DFT results

| formula | space group | case | functional | remark | result |
|---|---|---|---|---|---|
| gas-phase dissociation SiH2(vinyl) → SiH(vinyl) + H | - | - | CCSD(T)//ωB97X-D3(BJ) | not checked against measurements | bond dissociation energy (BDE) at 0 K 2.80 eV |
| HfO$_2$ (Pbcn, SG 60) with silicon at 6.25% of cation sites | - | film constrained in plane to the (111) net of the polar phase, biaxially strained by +3%, own lowest-energy orientation, alloy modeled by one Hf$_{30}$Si$_2$O$_{64}$ SQS | r²SCAN | not checked against measurements | shortest cell edge in the pseudocubic setting 4.963 Å; median of the three pseudocubic lattice parameters 5.165 Å; longest pseudocubic lattice constant 5.586 Å |
| near-interfacial V_O in an amorphous HfO$_2$/InGaZnO$_4$ bilayer, both layers amorphous | - | distance to interface 2 = 6.5 Å, in a-InGaZnO$_4$, neighbors 1 × Ga, 1 × In, 1 × Zn, E$_F$ − E$_{VBM}$(a-InGaZnO$_4$) = 0, μ from the O$_2$ molecule | HSE | one site in one model; not checked against measurements | formation energy of the +1 charge state 2.38 eV; formation energy of the 0 charge state 3.99 eV |
| wurtzite GaN | P63mc | Mo on Ga's site, charge +3, no free-carrier scattering, averaged over directions | PBEsol (partly with r2SCAN force constants) + T-matrix and Boltzmann transport | the same calculation in r2SCAN missed its lab check on dopants that give free carriers; the defect's scattering is probably a little low; from a small supercell, whose images affect the defect strongly | defect concentration at which κ$_{latt}$(300 K) is 10% below its defect-free value 5.7e+18 per cm³; defect concentration at which κ$_{latt}$(300 K) is 50% below its defect-free value 1.1e+20 per cm³ |
| an N dangling bond (backed by two Si) near the interface of Si3N4 on the polar faces of GaN | - | 2.7 Å into the amorphous Si3N4 from interface 1, the Ga face, (0001), of GaN against Si3N4, total charge 0, reaction: N-H + H′2 → N-H′ + HH′ | r2SCAN + transition-state theory with a kT/h prefactor | one path at one site in one model; the bonds that change differ from those named; more than one step, with one saddle converged; not checked against measurements | log10 of the ZPE-corrected forward rate constant in s⁻¹ at 125 °C 10.9; log10 of the ZPE-corrected forward rate constant in s⁻¹ at 400 °C 12.0; log10 k_−1 (k_−1 in s⁻¹, reverse step, ZPE-corrected) at 125 °C -3.5; log10 k_−1 (k_−1 in s⁻¹, reverse step, ZPE-corrected) at 400 °C 3.4 |
| O loss from H$_2$NO⁺ to give NH$_2$⁺ in the gas phase | - | - | ωB97M-V//ωB97X-D3(BJ) | not checked against measurements | fragmentation energy at 0 K 5.84 eV |
| amorphous HfO2 with 6.7 OH per nm² | - | reaction [CH3O3S]* + HfCl4 → Cl* + [CH3O3S]HfCl3* at a full inhibitor layer of methanesulfonic acid (bound by MeSO3H + OH* → CH3SO3* + H2O; 4.2 per nm²), less one molecule per cell,, 1.19 nm² cell | optB88-vdW//r2SCAN+rVV10 | not checked against measurements; one patch of a glass that a learned potential made; other bonds change too; the reference layer relaxed to a lower form | ΔE$_{TS}$ (vs. separated reactants) -0.44 eV; transition-state energy relative to the adsorbed state 0.77 eV; reaction energy from the separated reactants to the adsorbed products -0.84 eV |
| the gas-phase reaction Co(EtCp)2 → Co + [CH3][CH2][C]1[CH][CH][CH][CH]1[CH]1[CH][CH][CH][C]1[CH2][CH3] | - | - | transition-state theory on ωB97M-V//PBE0-D3(BJ) with Lindemann falloff | this method missed its lab check on main-group rates; the saddle lies below the separated products; spin-contaminated; a ground state's spin is unsure; a bond opens before this saddle, over an unknown barrier; the products need a change of spin | log10(k$_{max}$ / s⁻¹) at 300 °C in 100 Pa N$_2$, with k$_{max}$ an upper bound on the rate constant -16.7 |
| TaC | Fm$\bar{3}$m, #225 | vacancy-mediated W diffusion, replacing tantalum, with a tantalum-site vacancy as its partner | RPBE on r2SCAN geometries | not checked against measurements | impurity–vacancy binding energy (positive if attractive) 0.14 eV |
| planar-constrained hexagonal h-GaN with 8.33% of the cations replaced by Sc | - | film constrained in plane to the (0001) net of the wurtzite phase, equibiaxial strain +3%, alloy modeled by one Ga$_{44}$Sc$_4$N$_{48}$ SQS | r2SCAN+rVV10 | not checked against measurements | total energy difference with respect to the wurtzite-phase film 368.1 meV per formula unit |
| an extra Tl atom in organosilicate glass (SiCOH) with CH2 as a quarter of its bridges | - | charge +3, Fermi level at mid-gap, mean over cells' lowest sites | HSE06 on r2SCAN geometries | not checked against measurements; the glass is a bond-switching model | solution energy relative to a free thallium atom 3.81 eV |
| gas-phase reaction WF6 + Si(NH2)4 → W(NH2)F5 + SiF(NH2)3 | - | second reactant: a molecular model of an amino group; surface modeled: silicon nitride | ωB97X-D3(BJ) | - | W–N internuclear separation for the new bond in the first-listed product 1.93 Å; MBO of the newly formed W–N bond in product 1 1.35; charge on W in the first product from Hirshfeld population analysis 0.92 e; newly formed Si–F bond distance in product 2 1.61 Å; Si–F Mayer bond order in the second product (new bond) 1.09; net charge on Si in the second product from Hirshfeld population analysis 0.50 e |
| perovskite-type SrTiO$_3$ in which zirconium replaces 1 of the titanium atoms in 4 formula units | - | P1 film in (001) orientation, strained 0% along both in-plane directions, a ≤ b in the pseudocubic basis | LDA | not checked against measurements; for one orientation of the dopants; the cell is polar, so this may be a frozen ferroelectric's response; its symmetry isn't settled; omits the quantum motion that keeps real SrTiO3 non-polar; includes local shifts around the defects | polarization estimated from nominal ionic charges 13.1 μC/cm² |
| amorphous SiO$_2$ with 4.1×10¹⁴ OH/cm² | - | reaction O-H* + HfCp(OMe)3 → O-Hf(C5H5)(OMe)2* + MeOH (HfCp(OMe)3 = (cyclopentadienyl)trimethoxohafnium) at a full inhibitor layer of bis(dimethylamino)dimethylsilane (bound by SiMe2(NMe2)2 + H* → SiC4H12N* + C2H7N; 2.1 per nm²), at a gas pressure of 10 Pa, in a 1.45 nm² simulation cell | transition-state theory on rev-vdW-DF2//r2SCAN+rVV10 | not checked against measurements; one patch of a glass that a learned potential made; the slab has a lower form; with estimated vibrations | Arrhenius activation energy for reaction from the adsorbed state (250 °C) 0.73 eV; log10 of the surface reaction rate constant relative to the adsorbed state, k in s⁻¹, T = 250 °C 1.3; log10(k$_{rev}$/s⁻¹) at 250 °C 7.6; log10 of the reaction probability at 250 °C -12.2 |
| NaCl-type Al$_{0.75}$Sc$_{0.25}$N with Gd substituting 4.17% of the cations | - | relaxed lattice parameters and positions (zero stress), one Al$_{34}$Sc$_{12}$Gd$_2$N$_{48}$ SQS, no configurational averaging | r2SCAN+rVV10 | not checked against measurements | cell length a 4.223 Å |
| the reaction N(CH3)2* → CH3NCH2* + H* on Al/Ir-terminated IrAl(110) | - | - | rev-vdW-DF2 | this method missed its lab check | transition-state energy relative to the adsorbed reactant 0.39 eV |
| aqueous Si(OH)2-NH in the ring Si(OH)2NH(SiH2NH) | - | bond at the dash intact, prior to any attack | B3LYP-D4/C-PCM | - | distance between the central Si and the leaving N 1.721 Å |
| Hf$_{0.5}$Zr$_{0.5}$O$_2$ (polar orthorhombic, No. 29) doped with La and Ta on 3.12% and 3.12% of the cation sites respectively | - | mechanically free, single Hf$_{15}$Zr$_{15}$LaTaO$_{64}$ SQS, monodomain, long axis as 1, polarization as 3, sign of P taken from the fluorite reference | r2SCAN+rVV10 | not checked against measurements | elastic stiffness coefficient c44 (Voigt notation) 91 GPa; elastic stiffness coefficient c55 (Voigt notation) 90 GPa; elastic stiffness coefficient c66 (Voigt notation) 129 GPa |
| gaseous Al(Si(OSiH3)3)(CH3)2 | - | - | ωB97X-D3(BJ) | - | electric dipole moment 1.64 D |
| monoclinic ZrO$_2$ | P2$_1$/c, #14 | As$_{Zr}$, charge 0, spin 1/2, about C1 symmetry, nucleus: Zr with 7 O at 2.04 to 2.27 Å, 3.68 Å from the atom with the most spin | DD-PBE0 on HSE06 geometries | this charge is never the stable one; the isotropic part lacks core polarization | Zr-91 spin-dipolar hyperfine constant A$_{dip}$ (A∥ = A$_{iso}$ + 2A_dip) -1.74 MHz |
| rutile SnO$_2$ | - | Ta$_{Sn}$, +1 charge state, 1 × 10²⁰ defects per cm³, excluding scattering by free carriers, isotropic average | r2SCAN + T-matrix and Boltzmann transport | this method missed its lab check on dopants that give free carriers; the defect's scattering is probably a little low | κ$_L$ (300 K, defect IFC perturbation only) 41.7 W/(m K) |
| the gas-phase ion-pair formation e⁻ + MeSO3H → SO2(OH)⁻ + CH3⁺ + e⁻ | - | parent molecule: methanesulfonic acid | CCSD(T)//ωB97X-D3(BJ) | not checked against measurements | minimum energy thermochemically required for the reaction at 0 K 9.84 eV |
| N occupying the oxygen site in amorphous 1:1:4 In-Ga-Zn oxide | - | O site originally coordinated by two Zn (1.97, 1.97 Å) and two In (2.08, 2.48 Å), Fermi level at the CBM, relative to ½N$_2$ and ½O$_2$ | HISS | a learned potential made the glass; not checked against measurements, and a related check on crystals missed; a single hole may be bound too weakly; one site in one model | energy required to form the defect in charge state 0 4.73 eV |
| isolated slab with 6 metal-atom layers built from bulk ferroelectric Pca21 Hf$_{0.5}$Zr$_{0.5}$O$_2$ in the (001) orientation | - | polar axis c, Hf and Zr in alternate planes, with 2 × (O added as a peroxide) on each face per 26 Å² cell, faces named by its polarization as cut | r2SCAN+rVV10 | not checked against measurements; the film left that phase as it relaxed, and what it became depends on the search | mean bond length of peroxide O bound to 2 cations (at the polarization's negative face) 2.14 Å; mean Bader charge of peroxide O bound to 2 cations (at the polarization's negative face) -0.69 e |
| CH$_3$C(CH$_2$)CH$_2$* → CH$_3$C(CH)CH$_2$* + H* on Al/Ni-terminated NiAl(110) | - | - | RPBE//rev-vdW-DF2 | not checked against measurements | reaction energy at infinite separation of the adsorbed species 0.44 eV |
| MoF$_6$ + Si → MoF$_5$ + SiF reaction with all species adsorbed on Mo(110) | - | - | harmonic transition-state theory on rev-vdW-DF2 | this method missed its lab check on barriers; an adsorbed state has a lower form, perhaps behind a barrier; only an estimate, as no saddle converged; further bonds break past the saddle | log10 of the forward rate constant in s⁻¹ at 200 °C, per site at unit coverages 6.6; log10 of the forward rate constant in s⁻¹ at 300 °C, per site at unit coverages 7.8; log10 of the forward rate constant in s⁻¹ at 400 °C, per site at unit coverages 8.6 |
| cyclo[CCH(O)CHCH$_2$CHCH]* → cyclo[CCH(O)CHCHCHCH]* + H* on Ir(211) | - | - | rev-vdW-DF2 | this method missed its lab check | transition-state energy relative to the adsorbed reactant 0.60 eV |
| Co(0001) (clean surface) | - | ordered monolayer of the carboxylic acid C9H18O2 (R-COOH → RCOO* + ½ H2, R = octyl), 3.81 molecules per square nanometre, with 1 in the computational cell | optB88-vdW on rev-vdW-DF2 geometries | this kind of calculation missed its lab check; such changes were mostly too negative; noisy by about 0.05 eV | ΔΦ -1.35 eV |
| elementary step O$_3$* + * → O$_2$* + O* on Cu(111) | - | - | r2SCAN+rVV10//rev-vdW-DF2 | the same calculation in rev-vdW-DF2 missed its lab check; it probably has a faster way to split | transition-state energy relative to the adsorbed reactant 0.07 eV; E$_{TS}$ relative to the gas-phase reactant -2.93 eV |
| aqueous conversion of [Zr(C3H2O4)(OH)2(H2O)4] (dodecahedral, singlet, ligand bound by 2 carboxyl O) to [Zr(C3H2O4)(OH)2(H2O)2] (octahedral, singlet, ligand bound by 2 carboxyl O) | - | balanced by liquid water; ligand, in any protonation state: malonate | ωB97M-V/SMD//B3LYP-D4 with 12 explicit outer waters and a learned potential's vibrations | not checked against measurements; unsure by about 10 kJ/mol | ΔG° at 25 °C 4.0 kJ/mol |
| wurtzite CdS | P6$_3$mc, #186 | Ge$_{Cd}$ | r2SCAN+rVV10 with HSE06 band edges | a further charge may be stable | highest stable charge state 2 e; lowest value of q among the stable charge states 0.00 e |
| 6-cation-layer free-standing (10$\bar{1}$0) slab of hexagonal wurtzite ZnO (P63mc) | - | (2×1) surface cell, 1 extra O in peroxide form per face per 34 Å² | r2SCAN+rVV10 | not checked against measurements | mean cation–O bond length for 3-coordinate O at the surface 1.87 Å; avg. Bader charge of surface O (CN = 3) -1.20 e; mean cation–O bond length for 4-coordinate O at the surface 1.96 Å; avg. Bader charge of surface O (CN = 4) -1.26 e; mean bond length of peroxide O bound to 1 cation (at the surface) 1.88 Å; mean Bader charge of peroxide O bound to 1 cation (at the surface) -0.57 e |